When gaseous Zn(OtBu) (name: (tert-butoxo)zinc) is calculated with ωB97M-V//ωB97X-D3(BJ), the Zn 4s share of the orbital emptied by vertical ionization is 62 %, the O 2p share of the orbital emptied by vertical ionization is 20 %, the share of the orbital emptied by vertical ionization that lies outside the free atoms' occupied shells is 11 % and the root-mean-square radius of the orbital emptied by vertical ionization is 1.9 Å.
We ran ωB97M-V//ωB97X-D3(BJ) on gaseous ZnH (name: zinc monohydride) and found that its Zn 4s share of the orbital emptied by vertical ionization is 48 %, its H 1s share of the orbital emptied by vertical ionization is 36 %, its share of the orbital emptied by vertical ionization that lies outside the free atoms' occupied shells is 15 % and its root-mean-square radius of the orbital emptied by vertical ionization is 1.8 Å.